First-principles data

* bare, unpassivated (110) RuAl, surface Ru atom (bonded to 6 Al and 4 Ru, and to C of the adsorbate; 0.1 Å above the adsorbate-free surface's top heavy atom) beside reacted COS (split into CO (on Ru) and S (on Al and Ru)), 1.00 nm⁻² coverage: PBEsol ΔSCF on r²SCAN+rVV10 geometries (remark: its lab check passed, but had no case like this; other products may be lower) core-level Ru 3d5/2 binding-energy shift (relative to the substrate's own line) 0.54 eV